neutral complex [Cu(NCS)(H2O)3] in water, distorted tetrahedral, singlet, ligand bound by 1 N; ligand, in any protonation state: thiocyanate / ωB97M-V/SMD//B3LYP-D4 with no outer waters / WBI between Cu and the ligand's donor N: 0.30 / WBI for the Cu–O_water bond: 0.08
La-doped tetragonal (P42/nmc) HfO2 with La on 6.25% of cation sites and compensating vacancies on 1.56% of O sites, clamped to the polar phase's (111) plane at +2% biaxial strain, in its own lowest orientation, one quasi-random Hf30La2O63 cell / DFT-LDA (remark: the same calculation in r2SCAN+rVV10 missed its lab check; the tetragonal cell is distorted, and is tetragonal only on average) / mean strain-clamped static permittivity, electronic plus ionic: 27.9 / clamped static out-of-plane κ for a fourfold axis about 55° to the film normal: 23.8 / smallest principal static relative permittivity, strain-clamped: 22.2 / median principal value of the static relative permittivity tensor, constant strain: 27.6 / largest principal low-frequency dielectric constant, clamped (fixed strain): 33.9
clean 2×1 Si(001) with all top-layer sites occupied by germanium, neutral Ge atom on Si's site, 2.36 nm² cell / r2SCAN+rVV10 (remark: this method missed its lab check) / second-layer (first subsurface layer) segregation energy, referenced to the ninth layer, negative if favourable: -0.05 eV / layer-9-to-layer-3 segregation energy, inter-row position, negative values favour segregation: -0.02 eV / E_seg(9→3), site below a dimer row, negative = favourable: 0.02 eV / segregation energy from the ninth to the fourth atomic layer (between the dimer rows), negative if favourable: -0.03 eV / ΔE_seg (L9 → L4, sub-dimer-row site), <0 favourable: 0.02 eV / E_seg, 9th → 6th layer (negative if favorable): 0.00 eV
Ti5Si3 (P63/mcm), Si vacancy / PBEsol + dilute-defect thermodynamics with r2SCAN vibrations (remark: the same calculation in r2SCAN missed its lab check on diffusion in compounds) / log10 of the equilibrium defect concentration per lattice site at 400 °C in the stoichiometric crystal: -16.0 / log10 of the equilibrium defect concentration per lattice site at 400 °C with 0.2 at.% excess Si: -24.0 / log10 of the equilibrium defect concentration per lattice site at 400 °C with 0.2 at.% excess Ti: -11.0
diamond-cubic Ge (Fd-3m), interstitial Zn, in its lowest form at each charge / HSE06 hybrid DFT / CTL (+2/+1) referenced to the valence band edge, cell volume changed hydrostatically by -1.5%: 0.059 eV / CTL (+2/+1) referenced to the valence band edge, cell volume changed hydrostatically by +1.5%: 0.047 eV / ε(+2/+1) − E_VBM under [110] uniaxial stress at +1% strain: 0.006 eV
OH-terminated amorphous SiO2 (4.1 OH nm⁻²), reaction O-[C5H15N2Si]* + MoO2Cl2 → O-MoOCl2(O[C5H15N2Si])* at a full inhibitor layer of tris(dimethylamino)(methyl)silane (bound by SiMe(NMe2)3 + H* → SiC5H15N2* + C2H7N; 1.4 per nm²), 1.45 nm² cell, gas at 10 Pa / transition-state theory on optB88-vdW//r2SCAN+rVV10 (remark: not checked against measurements; a higher saddle may lie on the way; an unconfirmed saddle; one patch of a glass that a learned potential made; other bonds change too; the product can fall back, so it assumes a further step that takes 1 s; the slab has a lower form; with estimated vibrations) / log10 of the net turnover frequency in s⁻¹ at 250 °C, neglecting competing reactions: -4.4 / log10 of the net turnover frequency in s⁻¹ at 400 °C, neglecting competing reactions: -6.7 / log10 of the net turnover frequency in s⁻¹ at 550 °C, neglecting competing reactions: -8.1
TiO2(110) (rutile, initially clean) + 7.8 HF(ads) per nm², removal of one surface atom as TiF4(g), 1.15 nm² cell / rev-vdW-DF2//r2SCAN+rVV10 (remark: not checked against measurements; a rebuilt layer, which a real surface needn't reach; an upper bound; sensitive to the slab's thickness) / minimum removal energy over the sites sampled, any ligands coming from the surface: 1.62 eV
OH-terminated amorphous Al2O3 (7.2 OH nm⁻²), reaction O-H* + HBpin → O-B(pin)* + H2 (HBpin = pinacolborane), 1.11 nm² cell, gas at 10 Pa / transition-state theory on ωB97M-V//r2SCAN+rVV10 (remark: r2SCAN+rVV10 missed its lab check on sticking probabilities; a higher saddle may lie on the way; includes a surface proton's move; one patch of a glass that a learned potential made; other bonds change too; the slab has a lower form) / Arrhenius activation energy of the reaction from the adsorbed state at 250 °C: 0.96 eV / log10 of the forward rate constant from the adsorbed state (s⁻¹) at 250 °C: 3.3
clean Co(0001), HfI4 adsorbed, 0.84 nm² cell / transition-state theory on optB88-vdW//r2SCAN+rVV10 (remark: not checked against measurements) / Arrhenius parameter Ea of molecular desorption at 250 °C: 3.75 eV / base-10 logarithm of the rate constant for desorption of the intact molecule in s⁻¹ at 150 °C: -27.3 / base-10 logarithm of the rate constant for desorption of the intact molecule in s⁻¹ at 250 °C: -18.8 / base-10 logarithm of the rate constant for desorption of the intact molecule in s⁻¹ at 350 °C: -13.0 / base-10 logarithm of the rate constant for desorption of the intact molecule in s⁻¹ at 450 °C: -8.8
MoH2Cp2 adsorbed on Si-terminated tetragonal MoSi2(112) precovered with 15.7 Si per nm², 1.65 nm² cell / rev-vdW-DF2 (remark: the surface itself rearranges; the layer rearranges into a lower form than its reference; an adsorbed state may be short-lived; the search may have missed a lower arrangement of the layer; the layer is metastable) / closest Mo(ads)–Si(surf) contact: 2.68 Å / longest Mo-C bond length in the adsorbate: 2.35 Å / longest C-C bond length in the adsorbate: 1.44 Å / longest Mo-H bond length in the adsorbate: 1.71 Å
SiO2/Si(001) interface (model 2), Si dangling bond (backed by three Si, a centre of the Pb family) near the interface, 1.3 Å into the Si from interface 2 / HISS (remark: one site in one model; the same calculation in HSE06 failed its lab check) / effective correlation energy U_eff at charge state 0: 1.15 eV
F atom elimination from ZrOF upon gas-phase electron capture to leave the ZrO⁻ anion / r2SCAN-D4//ωB97X-D3(BJ) (remark: not checked against measurements) / thermochemical reaction threshold ΔE(0 K): 5.33 eV
hydroxylated m-ZrO2(-111) with 4.5 × 10¹⁴ bridging OH/cm², reaction O-H* + Ru(tmm)(CO)3 → O-Ru(CO)3(tmm·H)* (Ru(tmm)(CO)3 = tricarbonyl(trimethylenemethane)ruthenium) at a full inhibitor layer of 3-hexyne (bound by hexyne + H* → C6H11*; 3.0 per nm²), 1.33 nm² cell / optB88-vdW//r2SCAN+rVV10 (remark: not checked against measurements; a higher saddle may lie on the way) / transition-state level, with the zero of energy at the separated reactants: 2.89 eV / activation energy from the adsorbed state: 3.51 eV / TS energy on the inhibited surface relative to that on the uninhibited surface, each at its best site: 2.77 eV
the gas-phase reaction Zr(MeCp)(OiPr)3 → Zr(MeCp)(OiPr)2 + OiPr / r2SCAN-D4//PBE0-D3(BJ) (remark: not checked against measurements) / reaction enthalpy for bond cleavage at 298 K: 432.6 kJ/mol
clean W(110), reaction Mo(NtBu)2(NMe2)2 → Mo(NtBu)(NMe2)2* + NtBu* (Mo(NtBu)2(NMe2)2 = bis(tert-butylimido)bis(dimethylamido)molybdenum) at a full inhibitor layer of bis(dimethylamino)dimethylsilane (bound by SiMe2(NMe2)2 → SiC4H12N* + C2H6N*; 1.3 per nm²), 1.48 nm² cell, gas at 10 Pa / transition-state theory on rev-vdW-DF2//r2SCAN+rVV10 (remark: not checked against measurements; from a constrained structure, not a true saddle; the inhibitors move aside, over an unknown barrier; with estimated vibrations) / log10 of the forward rate constant from the adsorbed state (s⁻¹) at 250 °C: -39.7
tetragonal (P42/nmc) ZrO2 with Zn on 6.25% of the cation sites and compensating vacancies on 3.12% of the O sites, stress-free, one quasi-random Zr30Zn2O62 cell / r2SCAN+rVV10 (remark: this method missed its lab check) / relative energy with respect to the ferroelectric Pca2_1 phase: -16.8 meV per formula unit
the gas-phase reaction Zr(NEtMe)(OMe)3 → ZrH(OMe)3 + MeN=CHMe / CCSD(T)//PBE0-D3(BJ) (remark: not checked against measurements; the saddle lies below the separated products) / enthalpy of activation, ΔH‡, at T = 298 K for one step: 159.7 kJ/mol
one N atom replacing one O atom in a-InGaZnO4, at an O site originally bonded to Ga at 1.85 Å, Zn at 2.05 Å, In at 2.16 Å, In at 2.55 Å / r2SCAN meta-GGA (remark: a learned potential made the glass; not checked against measurements, and a related check on crystals missed; one site in one model) / (+1/-1) CTL above the VBM: 0.60 eV
Cu2O(100) with 5.6 bridging OH per nm² (a model of copper's native oxide), reaction O-H* + Mo(cht)(CO)3 → O-Mo(CO)3(cht·H)* (Mo(cht)(CO)3 = tricarbonyl(cycloheptatriene)molybdenum), 1.43 nm² cell / r2SCAN+rVV10 / dTS(H–C) of the bond formed in the reaction: 1.31 Å / dTS(Mo–O) of the bond formed in the reaction: 2.20 Å / dTS(O–H) of the bond cleaved in the reaction: 1.29 Å / lower limit of the transition-state imaginary frequency: 1030 1/cm
gas-phase dissociative ionization e⁻ + TaMe2 → TaMe + CH3⁺ + 2 e⁻ / B2GP-PLYP-D3(BJ)//ωB97X-D3(BJ) (remark: not checked against measurements; spin-contaminated) / thermochemical reaction threshold ΔE(0 K): 12.79 eV
aqueous oxidation of the Si-H bond of SiH-H on an edge of a ten-atom cage cut from silicon and capped with H, as on a (100) face (a cluster model of silicon) by HO2⁻, 3 further explicit waters, etchant at 1 mol/L, multistep oxidation / PBE0-D3(BJ)/SMD//B3LYP-D4 (remark: this method missed its lab check) / Gibbs free energy barrier at 25 °C (largest rise from the reactants or any preceding minimum): 62.1 kJ/mol / decadic logarithm of the Eyring–Polanyi rate per bond in s⁻¹ at 25 °C with etchant at 1 mol dm⁻³: 1.9
monoclinic P21/c HfO2 with 3.12% cation-site Ca doping and 1.56% of O sites vacant for charge compensation, clamped to the polar phase's (001) plane at +1% biaxial strain, in its own lowest orientation, one quasi-random Hf31CaO63 cell / r2SCAN+rVV10 / average Born effective charge of Ca: 2.54 e / average Born effective charge of Hf: 5.10 e / average Born effective charge of O: -2.55 e
CH3C(CH3)C(CH3)CH3* → CH3C(CH2)C(CH3)CH3* + H* on Ru(10-11) / harmonic transition-state theory on r2SCAN+rVV10//rev-vdW-DF2 (remark: the same calculation in rev-vdW-DF2 missed its lab check on barriers) / log10 k_fwd (s⁻¹) at 200 °C: 11.2 / log10 k_fwd (s⁻¹) at 300 °C: 11.4 / log10 k_fwd (s⁻¹) at 400 °C: 11.5 / log10 of the reverse rate constant in s⁻¹ at 300 °C, per site at unit coverages: 4.2 / log10 of the reaction probability per gas-surface collision at 300 °C: 0.0
zinc-blende silicon carbide, O_C center, 3C polytype, charge +1, spin 1/2, about Td symmetry, nucleus: C with 4 Si at 1.88 to 1.89 Å, 4.66 Å from the atom with the most spin, mean of 12 alike / HSE06 hybrid DFT (remark: the cell is far too small for this state) / smallest-magnitude principal component of the carbon-13 HFC tensor: 19.1 MHz / ¹³C hyperfine principal value A2 (intermediate in magnitude): 19.1 MHz / largest-magnitude principal value of the ¹³C hyperfine tensor: 19.2 MHz / part of the ¹³C hyperfine constant a_iso due to core-electron spin polarization: 0.54 MHz
bare C54-phase TiSi2(001), surface Ti atom (bonded to 7 Si, and to F of the adsorbate; level with the adsorbate-free surface's top heavy atom) beside intact adsorbed SiF4, coverage 0.64 per nm² / r2SCAN on r2SCAN+rVV10 geometries (remark: the thin slab distorts; the surface is metastable, as it has a lower form; a bond of the surface opens) / initial-state Bader charge of Ti (no core hole): 1.35 e / Bader charge on Ti in the core-hole state, including the charge of the hole: 0.95 e
cubic intermetallic IrAl (Pm-3m, No. 221), free-standing 0.64 nm thick (110) film, 3 atomic layers, with 7.9 F atoms/nm² adsorbed in an ordered layer on the top face / r2SCAN meta-GGA / N(EF) per atom of the conductor: 0.446 states/(eV atom)
a-InGaO (In:Ga = 3:1), O atom (bonded to 4 In at 2.10 to 2.30 Å), defect-free, quenched sample 3 / r2SCAN meta-GGA (remark: such values missed their lab check; a learned potential made the glass) / electric quadrupole coupling constant C_Q of the O-17 nucleus: 2.65 MHz / quadrupolar asymmetry parameter ηQ: 0.65
orthorhombic disilicon dinitride oxide (Cmc21, No. 36), V_N center, charge +2, spin 1/2, about C1 symmetry, nucleus: O with 2 Si at 1.59 to 1.67 Å, 3.64 Å from the atom with the most spin / HSE06 hybrid DFT (remark: this charge is never the stable one) / local p-channel spin population (PAW-sphere projection): 0.022 electrons
amorphous In2O3, O atom (bonded to 3 In at 2.12 to 2.13 Å), defect-free, quenched sample 4 / HSE06 on r2SCAN geometries (remark: such values missed their lab check; a learned potential made the glass) / electric quadrupole coupling constant C_Q of the O-17 nucleus: 2.70 MHz
β-ZrF4(100) with one extra ZrF4 unit, reaction Zr* + 4 F* + Si(CH3)3(OCH3)(g) → ZrF3(OCH3)(g) + SiF(CH3)3(g) at the added Zr atom (originally bonded to 6 F), 1.54 nm² cell / ωB97M-V//r2SCAN+rVV10 (remark: r2SCAN+rVV10 missed its lab check on which materials etch) / ΔE_overall per atom removed: 1.88 eV
gas-phase ligand-exchange reaction TaBr5 + SiH3N(CH3)2 → Ta(N(CH3)2)Br4 + SiH3Br / PW6B95-D3(BJ)//ωB97X-D3(BJ) (remark: not checked against measurements) / ΔH‡ (298 K, singlet path, vs. separated reactants): 9.4 kJ/mol
gas-phase reaction MoCl5 + SiH(OSiH3)3 → Mo(Si(OSiH3)3)Cl4 + HCl, second reactant: a molecular model of a hydride; surface modeled: silica / r2SCAN-D4//ωB97X-D3(BJ) (remark: not checked against measurements; another of the model's groups binds in the highest saddle, which may lie too low) / H(TS) − H(separated reactants) at 298 K on the doublet (S = 1/2) surface: 58.2 kJ/mol